Simulation summary

Compound & System & Functional & WBI(Mg–O_carboxyl) & Mg–OH2 Wiberg bond index \\
\hline
aqueous-phase [Mg(C$_4$H$_5$O$_6$)(H$_2$O)$_5$]+ & octahedral, singlet, ligand bound by 1 carboxyl O, protonated at alcohol O ×2 and carboxyl O; ligand, in any protonation state: L-tartrate & ωB97M-V/SMD//B3LYP-D4 with no outer waters & 0.11 & 0.09 \\